compound; space group; case; functional; remark; result
MnFe; P4/mmm; (110) surface, 6.9 Å thick film; DFT (PBEsol); doubtful; density of states within about 0.2 eV of the Fermi level 1.760 states/eV per atom
Pt2CuAl6; I4/mmm; -; DFT (PBE); -; density of states within about 0.2 eV of the Fermi level 0.368 states/eV per atom
MgSiTe3; R3m; -; rVV10; doubtful: the k-mesh, or the interpolation on it, may be too coarse; density of states within about 0.2 eV of the Fermi level 0.508 states/eV per atom
CoZnTe2; P-3m1; -; DFT (PBEsol); -; "density of states within about 0.2 eV of the Fermi level 0.688 states/eV per atom; mean Fermi velocity 4.469 10⁵ m/s; shear modulus (Hill average) 31.36 GPa; Young's modulus (Hill average) 84.24 GPa; elastic constant C11 135.0 GPa; elastic constant C12 71.25 GPa"